Computed values

[r2SCAN+rVV10] HfO2(001) (monoclinic, aminated, 3.8 bridging NH2 + 3.8 bridging OH per nm²), surface Hf atom (bonded to 5 O and N, and to Cl of the adsorbate; 1.2 Å below the adsorbate-free surface's top heavy atom) beside the adsorbed product of the step N-H* + HfCl4 → N-HfCl3* + HCl, coverage 0.95 per nm² (remark: the surface is metastable, as it has a lower form; the product may have lower forms): shortest bond length Hf-O = 1.96 Å, longest bond length Hf-O = 2.23 Å, bond length Hf-N = 2.18 Å, bond length Hf-Cl (to the adsorbate) = 2.78 Å